First-principles data

Q: What does ωB97M-V//ωB97X-D3(BJ) give for gaseous Hf(NMe2)2(SMe) (name: bis(dimethylamido)(methanethiolato)hafnium) (remark: not checked against measurements)?
A: The adiabatic IP is 5.57 eV.

Task: estimate the PW6B95-D3(BJ)//ωB97X-D3(BJ) result for the vapor-phase ligand metathesis of HfHI3 with AlH3 giving HfH2I2 and AlH2I (remark: not checked against measurements).
Answer: enthalpy of reaction at 298 K 50.1 kJ/mol

Q: What does DD-r²SCAN give for the F_O–Nb_Hf pair in monoclinic HfO2 (space group P21/c) (lowest formation energy configuration for each q) (remark: the supercell may bias an open shell's anisotropy; not checked against measurements)?
A: The lowest principal elastic dipole moment at charge 0 (positive sign: defect expands the lattice) is -0.1 eV, the second-largest principal component of the elastic dipole tensor for charge state 0 (positive if the defect expands the lattice) is 2.7 eV and the elastic dipole tensor, max. principal value (q = 0, > 0 for expansion) is 5.4 eV.

Task: estimate the r²SCAN with HSE06 band edges result for a Re_Si center in zircon-type ZrSiO4 (Δμ_i = 0 for all elements, relative to the elemental phases) (remark: not checked against measurements).
Answer: E_form (E_F at midgap) 7.20 eV and most stable charge state with the Fermi level at midgap 1 e

Q: What does DD-RSH-CAM give for interstitial Co in MgAl2O4 spinel (space group Fd-3m) (remark: a lower state may be missing; this method missed its lab check)?
A: The lowest value of q among the stable charge states is -1 e.

Task: estimate the HSE06 on r²SCAN geometries result for a Zn atom (bonded to 4 O and 1 H; to 4 O without the defect; 1.78 Å from the defect) at an O vacancy holding one H (charge -1; as H on metal; the missing O was bonded to 3 Ga and 1 Zn; nearest metals Ga at 1.5 Å, Ga at 1.8 Å, Zn at 2.2 Å, Ga at 2.4 Å and Zn at 3.4 Å) in amorphous phase of In-Ga-Zn-O with 1:4:1 cation stoichiometry (remark: such values missed their lab check; a learned potential made the glass; it may ionize in a larger cell; metals trap two of the electrons, and in HSE06 such forms are almost never as stable as charge +1).
Answer: C_Q (e²qQ/h) of ⁶⁷Zn -27.1 MHz

Q: What does r²SCAN + T-matrix and Boltzmann transport give for a H_N center in c-BN (1 x 10^20 uncharged defects per cm³ at 300 K, hydrogen relaxed away from the ideal site, within the RTA) (remark: this method missed its lab check)?
A: The frequency below which phonons carry 50% of the heat is 6.1 THz and the MFP below which phonons contribute 50% of the lattice thermal conductivity is 240 nm.

Task: estimate the LAK on r²SCAN geometries result for a Ga atom (bonded to 4 O at 1.83 to 1.86 Å) in amorphous phase of In-Ga-Zn-O with 1:1:2 cation stoichiometry (sample 8, generated by quenching, no defect introduced) (remark: such values missed their lab check; a learned potential made the glass).
Answer: ⁷¹Ga quadrupolar coupling constant C_Q 19.9 MHz

Task: estimate the ωB97M-V/SMD//B3LYP-D4 result for HF-induced splitting of Ge(OH)3-OGe(OH)3 (GeO2 model cluster) at its Ge–O bond under aqueous conditions (extra explicit waters: 6, etchant: 1 M, mechanism: associative) (remark: this method missed its lab check).
Answer: ΔE_elec of the reactant complex vs. separated reactants -74.2 kJ/mol, electronic energy ΔE of the first TS (formation of the germanium-fluorine bond) with the isolated reactants as zero -62.1 kJ/mol, electronic energy ΔE of the first intermediate (an adduct) with the separated reactants as zero -92.3 kJ/mol, ΔE(TS2, H transfer) relative to separated reactants -73.7 kJ/mol, electronic energy of the second intermediate (adduct) relative to the isolated reactants -85.7 kJ/mol and TS3 electronic energy (Ge-O bond breaks, vs. free reactants) -66.6 kJ/mol

Task: estimate the HSE06 on r²SCAN+rVV10 geometries result for tetragonal (P42/nmc) HfO2 with Ti on 12.5% of the cation sites (clamped to the polar phase's (111) plane at -2% biaxial strain, in its own lowest orientation, one quasi-random Hf28Ti4O64 cell) (remark: not checked against measurements; the tetragonal cell is distorted, and is tetragonal only on average).
Answer: highest occupied state relative to that of the polar Pca2_1 film (anion alignment) -0.09 eV and conduction-band-minimum shift from the polar Pca21 film's value, anion-aligned -0.07 eV

Q: What does r²SCAN+rVV10 give for Sn_1 on clean TiC(100) (without surface reaction) (remark: this method missed its lab check)?
A: The atomic binding energy to the surface, referenced to the atom in vacuum (positive if bound) is 2.86 eV.

Q: What does ωB97X-D3(BJ) give for the homogeneous gas-phase step Cu(2,4-pentanedionate)2 + NH2 ⟶ Cu(CH3C(O)CHC(CH2)O)(2,4-pentanedionate) + NH3 (acac: acetylacetonate)?
A: The transition-state entropy relative to the separated reactants at 298 K and 1 bar for the triplet pathway is -135.6 J/(mol K) and the ZPE(TS) − ZPE(separated reactants) for the triplet channel is -0.9 kJ/mol.

Task: estimate the r²SCAN molecular dynamics result for the recoil ejection of H from the surface of H-Si(100)(2×1) with one Si-H bond on each dimer atom (single trajectory, 4.711 eV given to the H on top of the slab (1 H-Si bond to the surface), directed 50° off the outward normal along a random unobstructed azimuth, 1.18 nm² lateral cell, 0 K).
Answer: E_kin,⊥ of the H atom at 3.23 fs 0.87 eV, E_kin,⊥ of the H atom at 8.68 fs 0.22 eV, E_kin,⊥ of the H atom at 17.24 fs 0.14 eV, E_kin,⊥ of the H atom at 28.52 fs 0.08 eV, E_kin,⊥ of the H atom at 41.24 fs 0.07 eV and E_kin,⊥ of the H atom at 55.23 fs 0.06 eV

Q: What does HSE06 ΔSCF on r²SCAN+rVV10 geometries give for a surface O atom (bonded to H and 3 La; donating an H bond to O; 0.4 Å above the adsorbate-free surface's top heavy atom) beside reacted HCOOH (split into CHO2 (on La) and H (on O)) on hexagonal La2O3 with a bare (0001) surface (θ = 0.83 nm⁻²) (remark: its lab check passed, but had no case like this; other products may be lower; a little less sure, as it converged slowly)?
A: The binding energy E_b of the oxygen 1s level with respect to the vacuum level of the surface without adsorbates (calibrated to one measured line) is 535.80 eV.

Q: What does r²SCAN on r²SCAN+rVV10 geometries give for a C atom (in C9H17N2O3Ti; bonded to H and 2 C; C-C 1.34 to 1.47 Å) of the adsorbed product of the step O-Ti(C5H5)(NMe2)2* + O3 → O-Ti(NMe2)2(C5H5O3)* (earlier: TiCp(NMe2)3 binds at O-H and loses NMe2 as HNMe2) on SiO2(101) (α-cristobalite, single SiOH: 4.9 nm⁻²) (θ = 0.61 nm⁻²) (remark: the product may have lower forms)?
A: The ground-state partial charge on C from Bader analysis is -0.01 e, the Bader charge of C with the core hole (hole charge included) is -1.19 e and the extra electrons in the adsorbate's Bader volumes with the core hole relative to the ground state (overestimate of charge transfer) is 0.09.

Q: What does HSE06 hybrid DFT give for the La_Hf–H_i pair in ordered Hf0.5Zr0.5O2 (space group Pc) (spin-1/2 center of approximate C1 symmetry in the +1 charge state, polar o-phase, Hf and Zr ordered on alternate (001) planes) (remark: a lower, rearranged state exists)?
A: The combined contribution of all hydrogen atoms to the net spin magnetisation is 0.00 electrons, the combined contribution of all hafnium atoms to the net spin magnetisation is -0.02 electrons, the combined contribution of all lanthanum atoms to the net spin magnetisation is 0.03 electrons, the combined contribution of all oxygen atoms to the net spin magnetisation is 0.99 electrons and the combined contribution of all zirconium atoms to the net spin magnetisation is -0.01 electrons.

Q: What does r2SCAN meta-GGA give for AlTi (space group P4/mmm) (L1_0 phase strained along the normal of (001) with the in-plane dimensions held fixed) (remark: run without spin, though a magnetic state lies lower at the highest stress)?
A: The stored elastic energy at 1.2% elongation is 1.4 meV atom⁻¹ and the stored elastic energy at 3% elongation is 8.2 meV atom⁻¹.

Task: estimate the r2SCAN meta-GGA result for an O atom (neighbours Ga at 1.90 Å (which has 4 O), Ga at 1.97 Å (3 O), In at 2.13 Å (5 O), In at 2.24 Å (4 O); 3.14 Å from the defect) at an O vacancy holding one H (charge -1; as H on metal; the missing O was bonded to 1 In and 2 Ga; nearest metals Ga at 2.0 Å, Ga at 2.2 Å, In at 2.3 Å, In at 2.8 Å and In at 3.5 Å) in amorphous In-Ga oxide (In:Ga = 1:1) (remark: such values missed their lab check; a learned potential made the glass; metals trap two of the electrons, and in HSE06 such forms are almost never as stable as charge +1; includes a lasting rearrangement of the glass).
Answer: ¹⁷O quadrupole coupling constant (C_Q) 2.27 MHz and EFG asymmetry parameter η 0.37

Q: What does DD-RSH-CAM give for a Mo_i center in ordered In0.25Al0.75P (space group P-43m) (ordered phase of the alloy)?
A: The nearest-neighbour Mo–P distance, charge state +3 is 2.64 angstrom, the nearest-neighbour Mo–Al distance, charge state +2 is 2.56 angstrom, the nearest-neighbour Mo–Al distance, charge state +1 is 2.53 angstrom and the nearest-neighbour Mo–Al distance, charge state 0 is 2.52 angstrom.

Task: estimate the HSE06 hybrid DFT result for interstitial O near the interface of orthorhombic HfO2(100) on amorphous SiO2 (0.5 Å into the amorphous SiO2 from interface 1, bonded to 1 Hf + 1 O at charge +1, bonded to 1 Hf + 1 Si at charge -2) (remark: one site in one model).
Answer: net spin magnetic moment in charge state -2 0.00 Bohr magnetons, shortest bond length of the O atom, to Si, charge state -2 1.592 angstrom and IAO charge of the O atom, charge state -2 -0.89 e

Task: estimate the r2SCAN meta-GGA result for an O atom (bonded to 1 Ga and 2 Zn; 3.90 Å from the defect) at interstitial H (charge +1; as a hydroxyl; nearest metals Zn at 2.3 Å, Zn at 2.4 Å, Zn at 2.4 Å, Zn at 2.6 Å and Ga at 3.6 Å) in a-Ga-Zn-O (cation ratio Ga:Zn = 1:1) (remark: such values missed their lab check; a learned potential made the glass).
Answer: ¹⁷O quadrupole coupling constant (C_Q) 4.73 MHz and EFG asymmetry parameter η 0.65

Q: What does harmonic transition-state theory on r²SCAN+rVV10//rev-vdW-DF2 give for the reaction SiH2I2* → SiH2I* + I* on Si-terminated C54-TiSi2(111) precovered with 4.4 CH3CH(CH3)O per nm² (1.36 nm² cell) (remark: the same calculation in rev-vdW-DF2 missed its lab check on clean surfaces' barriers; the surface itself rearranges; the layer rearranges into a lower form than its reference; an adsorbed state may be short-lived; the layer has a lower arrangement that the search missed; counts from the reactant's rearranged layer; the top may be too high, as its layer is in a higher form than the reactant's; the search may have missed a lower arrangement of the layer; getting through the layer probably has a higher barrier; no saddle, and the path may rise further)?
A: The log10 k_f(200 °C) in s⁻¹ is -2.1, the log10 k_f(300 °C) in s⁻¹ is 0.3 and the log10 k_f(400 °C) in s⁻¹ is 1.9.

Task: estimate the rev-vdW-DF2//r²SCAN+rVV10 result for the reaction OH(surface) + 1/2 Cl2(g) → Cl(surface) + 1/2 O2(g) + 1/2 H2(g) on hydroxylated monoclinic ZrO2(001), with 7.5 bridging OH per nm², after replacing 0.9 OH per nm² by Cl (1.07 nm² cell) (remark: not checked against measurements).
Answer: mean reaction energy between zero coverage and this coverage 1.57 eV

Q: What does RPBE on rescaled rev-vdW-DF2 geometries give for Ta substituted for one N atom 4.3 Å below the TiN(100) surface (Ta moves off-site on relaxation) (remark: the same calculation in rev-vdW-DF2 missed its lab check on pure metals)?
A: The E_sub(Ta_N), references solid Ta and gaseous NH3 − 3/2 H2 is 10.46 eV.